With r2SCAN+rVV10, we obtain for hexagonal La(0001) on cubic Nb3Pt(111) an interfacial work of separation of 3.28 J m⁻², a closest atomic contact across the interface of 2.88 Å and a contact potential difference Φ(La) − Φ(Nb3Pt) of -0.53 eV.

Calculations on R-3c AlF3(11-20) on Pnma SrGd2O4(001) with r2SCAN+rVV10 yield an interfacial work of separation of 1.59 J m⁻², a closest atomic contact across the interface of 1.79 Å and an interfacial dipole of 3.09 eV.